First-principles data

r²SCAN gives interstitial boron at the commensurate interface between C54-phase TiSi2(001) and titanium-terminated TiN(111) (one solute atom per 1.38 nm², matched at 7:19 surface cells, rotated by 4.2°, TiN strained by -3.1% and -3.6%, with a the shortest axis and c the longest) (remark: this method missed its lab check; an idealized interface, with no sites tried inside the TiN; may not be fully relaxed; the host has moments that may be an artifact; the interface was relaxed in a higher electronic state; the conductor would break within itself first) a Rice-Wang embrittlement energy per solute atom, signed negative for embrittlers and positive for cohesion enhancers, solute ending up on the TiN fracture surface of 1.30 eV and a shift in the work of separation per unit interface area due to segregation, for cleavage leaving the solute on TiN of 0.15 J/m².
ωB97M-V//ωB97X-D3(BJ) gives gaseous TaI⁺ (quartet, cation of: tantalum monoiodide) (remark: the doublet is spin-contaminated, so the true gap may differ much) an electronic energy difference E(doublet) − E(quartet) of 0.24 eV.